Computed values

Within rVV10, YMn2B2 (No. 139) (remark: doubtful: it includes the strain energy of another functional's geometry) is found to have a ΔEf of -0.3 eV atom⁻¹.
Y3AsS2 (No. 164) was studied in SOGGA (remark: doubtful: it includes the strain energy of another functional's geometry), where its ΔEf equals -1.9 eV atom⁻¹.
Within r²SCAN, Sb substituting for Zn (next to 2 S and 2 Se) in Cd2Zn3S2Se3 (Imm2) (1 in 9) is found to have a net μ_spin per cell of 0.958 Bohr magnetons and a max. atomic spin moment ms of 0.292 Bohr magnetons.
Within PBEsol, the (10-10) surface of YPtNi (P-62m) (17.6 Å film) is found to have a workfunction of 3.5 eV.
Ag substituting for W in WP2 (C2/m) (1 in 12) was studied in PBEsol, where its near-Fermi-level density of states (DOS, window half-width ≈ 0.4 eV) equals 0.325 states/eV per atom.
A neutral B-on-Pt antisite (6-fold site) in BaLaPt8B2 (P6/mmm) (36-atom cell) was studied in r²SCAN+D3(BJ), where its near-Fermi-level density of states (DOS, window half-width ≈ 0.4 eV) equals 0.344 states/eV per atom.
Within r²SCAN, Mo2VO6 (No. 136) is found to have a unit-cell parameter a of 4.740 Å, a c-axis length of 8.495 Å, a density of 5.895 g/cm^3, a ⟨dNN⟩ of 1.937 Å and a minimum nearest-neighbour distance of 1.857 Å.
Within SevenNet-0 (machine-learned potential), the (1 0 1) Ta5Nb4Pd surface (No. 123) (12.8 Å slab) is found to have a surface energy γ of 2.5 J m-2.
Within r²SCAN, O_i^0 in Ba2WAlO6 (No. 139) (30 atoms per supercell) is found to have a largest host-atom relaxation distance of 0.436 Å.
Within r²SCAN, Ge substituting for Al in CrFe2AlB4 (Pmmm) (1 in 4) is found to have a near-Fermi-level density of states (DOS, window half-width ≈ 0.4 eV) of 0.325 states/eV per atom, a spin polarisation near the Fermi level of 15.77 %, a net μ_spin per cell of 16.73 Bohr magnetons and a max. atomic spin moment ms of 1.519 Bohr magnetons.
the (1 0 0) TaCo3 surface (No. 139) (5.4 Å slab) was studied in r²SCAN, where its total magnetic moment per atom equals 1.0 μB/atom.
Within r²SCAN, the (1 1 0) ordered W0.1Mo0.9 surface (No. 123) (8.9 Å slab) (remark: doubtful) is found to have a near-Fermi-level density of states (DOS, window half-width ≈ 0.2 eV) of 0.858 states/eV per atom.
Within r²SCAN, V_Ni^0 in YPt3Ni2 (No. 191) (36 atoms per supercell) is found to have an average outward relaxation of the first-neighbor shell around the defect of -0.031 Å and a largest host-atom relaxation distance of 0.103 Å.
Within r²SCAN, SrFeCr2O8 (No. 147) is found to have a near-Fermi-level density of states (DOS, window half-width ≈ 0.4 eV) of 0.255 states/eV per atom, a spin polarisation near the Fermi level of -99.24 % and a max. atomic spin moment ms of 3.781 Bohr magnetons.
Zn_Ag in a sheet of Ag2HfCl6 (1-in-8 replacement) was studied in r²SCAN+rVV10, where its computed width of the largest electronic gap close to EF equals 2.482 eV and its computed energy gap between occupied and unoccupied states equals 0.173 eV.
Al_i^0 in Ga2Al (No. 123) (54 atoms per supercell) was studied in r²SCAN+SOC, where its near-Fermi-level density of states (DOS, window half-width ≈ 0.4 eV) equals 0.356 states/eV per atom.
Within r²SCAN, Sc6AlGaO (No. 216) is found to have a mean atomic volume of 19 Å³/atom.
AuNi3Sn3 (Cm) was studied in r²SCAN+rVV10, where its near-Fermi-level density of states (DOS, window half-width ≈ 0.2 eV) equals 0.441 states/eV per atom.
Within HSE06, the (10-10) CaZnIn surface (No. 189) (6.3 Å slab) (remark: doubtful) is found to have a near-Fermi-level density of states (DOS, window half-width ≈ 0.2 eV) of 0.662 states/eV per atom.
Within r²SCAN, S_Te in ordered Mg0.25Cd0.75Te (No. 215) (1-in-16 replacement) is found to have a unit-cell parameter a of 6.487 Å, an average distance from the dopant site to its 4 nearest neighbors of 2.572 Å and a volume change per atom of -2.111 %.
Se_N (site 1 of 3) in BaHfWN4 (No. 11) (1-in-16 replacement) was studied in r²SCAN, where its net μ_spin per cell equals 0.999 Bohr magnetons and its max. atomic spin moment ms equals 0.414 Bohr magnetons.
Within r²SCAN, V_Ga^0 (5-fold site) in Y2Au4ZnGa3 (No. 115) (30 atoms per supercell) is found to have a near-Fermi-level density of states (DOS, window half-width ≈ 0.4 eV) of 0.465 states/eV per atom.
Within HISS, a sheet of Bi2Sb2S3Te3 is found to have a conduction band minimum below the vacuum level of 4.6 eV.
Hg_As^0 in HgSnAs2 (No. 122) (32 atoms per supercell) was studied in HSE06, where its computed energy gap between occupied and unoccupied states equals 0.000 eV.
the (0 0 1) ScHfNi surface (No. 62) (3.8 Å slab) was studied in mBEEF, where its near-Fermi-level density of states (DOS, window half-width ≈ 0.2 eV) equals 1.352 states/eV per atom.
Within LDA, Sn_S^0 in TaSnSSe3 (No. 156) (24 atoms per supercell) is found to have a near-Fermi-level density of states (DOS, window half-width ≈ 0.4 eV) of 0.379 states/eV per atom.
Cd5S2Se3 (C2) was studied in DD-RSH-CAM, where its computed width of the largest electronic gap close to EF equals 2.185 eV and its computed energy gap between occupied and unoccupied states equals 2.185 eV.
Within PET-MAD-S 1.6 (machine-learned potential), Cd_Sn in La3NiSn (No. 194) (1-in-6 replacement) is found to have a substitution energy of 0.5 eV.
Within r²SCAN+SOC, Ta3V2C5 (No. 12) (remark: doubtful: it includes the strain energy of another functional's geometry) is found to have a ΔEf of -0.7 eV atom⁻¹.
ZrTiGe (No. 139) was studied in PET-OMat-S (machine-learned potential), where its K0 equals 121 GPa.
Within r²SCAN+SOC, the (1 1 0) Pt3Pd2 surface (No. 139) (7.8 Å slab) is found to have a surface energy γ of 1.9 J m-2.
Within HSE06, a (10-11)-oriented film of Ba2Sr7 (~10 Å thick ({811} of the parent cubic lattice), outermost Sr replaced by Ca) is found to have a computed band gap of 0.0 eV.